DFT results

## orthorhombic SrZn2O3 (strontium zinc oxide) (space group #71), holes
r2SCAN + spin-orbit coupling results
peak relaxation-time-normalized power factor at 300 K: 21 ×10¹⁰ W/(m K² s)
peak relaxation-time-normalized power factor at 600 K: 42 ×10¹⁰ W/(m K² s)
peak relaxation-time-normalized power factor at 900 K: 62 ×10¹⁰ W/(m K² s)

## cubic spinel zinc thioaluminate, T = 300 K
r²SCAN results
cubic anharmonic force as a percentage of the harmonic force at classical thermal displacements: 16
percent 4-phonon contribution to τ⁻¹ of heat-carrying phonons: 4
percentage contribution of tunneling to thermal conductivity: 5